* nonpolar orthorhombic Pbcn polymorph of HfO$_{2}$ at an Ti cation fraction of 6.25%, film constrained in plane to the (111) net of the polar phase, biaxially strained by +1%, own lowest-energy orientation, alloy modeled by one Hf$_{30}$Ti$_{2}$O$_{64}$ SQS: r2SCAN+rVV10 unit-cell volume per cation site 34.94 Å³, mean of the two in-plane normal stresses (positive in tension) -0.3 GPa
* the gas-phase reaction BMe2(OAc) → BMe2 + OAc: ωB97M-V//PBE0-D3(BJ) (remark: not checked against measurements) BDE at 298 K 570.1 kJ/mol, G(products) − G(reactants) at 298 K and 1 bar 508 kJ/mol, G(products) − G(reactants) at 500 K and 1 bar 465 kJ/mol, G(products) − G(reactants) at 700 K and 1 bar 424 kJ/mol
* shorted KNbO$_{3}$-based FeCAP (P4mm phase, (001) orientation) with Au(001) electrodes, 17 cation planes thick, ending in NbO2, fcc Au strained to fit the film, abrupt single-domain model: RPBE on r2SCAN+rVV10 geometries (remark: not checked against measurements; sensitive to the k-mesh; carriers spilled into the film in r2SCAN+rVV10, so barriers and fields reflect a pinned band edge, not the interface) normal component of the electric field within the film (negative if directed against the polarisation) -0.1 MV/cm
* AlN(10$\bar{1}$0) with one NH$_{2}$ on each surface Al atom and one H on each surface N atom, surface N atom (bonded to 2 H and Al, and to Al of the adsorbate; donating an H bond to N; level with the adsorbate-free surface's top heavy atom) beside the adsorbed product of the step N-H* + N-AlEt2* → (N)2AlEt* + C2H6 (earlier: AlEt3 monomer binds at N-H and loses Et as C2H6), 1.08 nm⁻² coverage: PBEsol ΔSCF on r2SCAN+rVV10 geometries (remark: its lab check passed, but had no case like this; the product may have lower forms) binding energy E$_{b}$ of the nitrogen 1s level with respect to the vacuum level of the surface without adsorbates (calibrated to one measured line) 402.81 eV, binding energy offset of the nitrogen 1s photoemission peak from the substrate's own peak 1.87 eV
* (0001)-oriented β-Si$_{3}$N$_{4}$ with 6.0 NH$_{2}$ and 6.0 NH surface species per nm², band of the bend of NH bonded to two Si (one mode per cell) at the reacting site before the step N-H* + SiH3(NiPr2) → N-SiH3* + HNiPr2, slab model with a cell area of 1.5 nm²: DFT (PBEsol) (remark: not checked against measurements; rough, from few k-points) IR intensity per cell summed over both in-plane directions 200 km/mol
* the aqueous oxidation of the Si-Si bond of SiH2(OH)-Si(SiH3)3 (a cluster model of silicon) by peracetic acid, 3 further explicit waters, etchant at 1 mol/L, an alternative to the lowest path found, multistep oxidation: ωB97M-V/SMD//B3LYP-D4 (remark: this method missed its lab check) overall free-energy barrier ΔG‡ (25 °C, largest climb from the reactants or any earlier minimum) 79.2 kJ/mol
* indiffusion of atomic oxygen at the aluminum/iridium-terminated IrAl(110) surface, 2.0 O nm⁻², initial state: lowest-energy site ≤ 2.15 Å deep, final state: lowest-energy site 2.15–4.3 Å deep: r2SCAN+rVV10 + harmonic transition-state theory on rescaled rev-vdW-DF2 geometries and vibrations (remark: not checked against measurements; a whole plane shifted sideways, so it may depend on the slab's size) base-10 logarithm of the rate constant in s⁻¹ at 200 °C 3.7, base-10 logarithm of the rate constant in s⁻¹ at 300 °C 5.3, base-10 logarithm of the rate constant in s⁻¹ at 400 °C 6.5
* single titanium adatom at an A-type step, with its square microfacet, on Ni(111): transition-state theory on RPBE (remark: the same calculation in r2SCAN+rVV10 missed its lab check on barriers) ledge-diffusion hop rate per path along the step bottom at 25 °C 4.1e+07 s⁻¹, ledge-diffusion hop rate per path along the step bottom at 100 °C 4.1e+08 s⁻¹, ledge-diffusion hop rate per path along the step bottom at 250 °C 5.6e+09 s⁻¹, ledge-diffusion hop rate per path along the step bottom at 400 °C 2.4e+10 s⁻¹
* hexafluoroacetylacetone (enol) adsorbed on bare monoclinic HfO2(-111), coverage 0.76 per nm², intact: ωB97M-V//r2SCAN+rVV10 (remark: not checked against measurements; at best metastable, as a reacted form is lower in r2SCAN+rVV10) adsorption energy E$_{ads}$ (negative = exothermic) -2.80 eV
* a free-standing (100) film of 8 cation layers cut from rock salt (Fm-3m) MgO, 2×2 cell, with 2 HF taken up on each face per 35 Å² cell: PBEsol on r2SCAN+rVV10 geometries (remark: not checked against measurements) E$_{surf}$ (mean of both faces, relative to the crystal and free HF at 0 K) -0.13 J/m2, energy relative to the bulk rock salt (Fm-3m) phase and free HF at 0 K -17.7 meV per cation, integral adsorption energy per HF, starting from the uncovered film (negative for exothermic uptake) -1.236 eV
* FSG (SiOF) with 7 at.% F (modeled as Si$_{36}$F$_{8}$O$_{68}$), one H2 molecule, single-cell bottleneck in a ring containing 8 silicon and 8 oxygen atoms, center-to-nearest-atom distance 2.4 Å in the pristine glass, closest approach 2.51 Å between H and O: r2SCAN+rVV10 (remark: not checked against measurements; the glass is a bond-switching model) gas permeation barrier, taken as the maximum insertion energy along the easiest path through the glass with respect to the free gas 0.11 eV, diffusion barrier (highest point on the lowest-barrier path through the glass, relative to the lowest-energy site) 0.23 eV, ZPE correction to the permeation barrier 0.07 eV
* H$_{2}$O on an amorphous SiO$_{2}$ surface with an Si-CH$_{3}$ density of 4.1 nm⁻², non-dissociative adsorption, θ = 0.69 nm⁻²: r2SCAN+rVV10 (remark: one small patch, and a learned potential made the glass) net Bader charge of the adsorbate -0.01 e, adsorbate-induced shift of the vacuum level 0.16 eV
* baddeleyite (zirconia), $\mathrm{Ta_{i}}$ center: r2SCAN with HSE06 band edges (remark: a lower state may be missing; spin-orbit coupling matters here, and is left out; less sure for a partly filled d or f shell; the host's gap may be too narrow) (3+/2+) triple donor level above the valence band 3.31 eV, (3+/2+) triple donor level below the conduction band 1.90 eV, (2+/1+) double donor level above the valence band 4.00 eV, (2+/1+) double donor level below the conduction band 1.21 eV
* reaction OH* → H* + O* on Co/Si-terminated CoSi(100) precovered with 15.4 Si per nm², periodic surface cell of 1.17 square nanometres: rev-vdW-DF2 (remark: this method missed its lab check on clean surfaces' barriers; the surface itself rearranges; the barrier may be too high, as the path starts above the reactants' lowest state) barrier height from the adsorbed reactant to the transition state 1.19 eV
* AlMe2(OiPr) adsorbed on Ru(0001), with a quarter layer of O in hcp hollows (2×2), coverage 0.99 per nm², intact: r2SCAN+rVV10 net Bader charge of the adsorbate 0.18 e, work function change upon adsorption -0.33 eV
* zinc-blende InP (F-43m), Se on P's site, charge +1: hybrid DFT (HSE06) isotropic on-site force constant of Se 7.0 eV/Å²